crystal & system & method & remark & thermodynamic energy threshold E_thr at 0 K [eV] \\
\hline
the gas-phase dissociative ionization e⁻ + TeCl → Te⁺ + Cl + 2 e⁻ & - & PBE0-D3(BJ)//ωB97X-D3(BJ) & not checked against measurements & 11.71 \\
gas-phase dissociative electron attachment e⁻ + Me2NNH2 → (CH3)2NNH⁻ + H & parent molecule: 1,1-dimethylhydrazine & B2GP-PLYP-D3(BJ)//ωB97X-D3(BJ) & not checked against measurements & 3.36 \\
gas-phase dissociative ionization e⁻ + SiMe3(OMe) → SiMe2(OMe)⁺ + CH3 + 2 e⁻ & - & ωB97M-V//ωB97X-D3(BJ) & not checked against measurements & 9.90 \\
gas-phase OH⁺ formation via e⁻ + CrO2(OH) → CrO2 + OH⁺ + 2e⁻ & - & ωB97M-V//ωB97X-D3(BJ) & not checked against measurements; the double hybrid and the other functionals disagree & 16.82 \\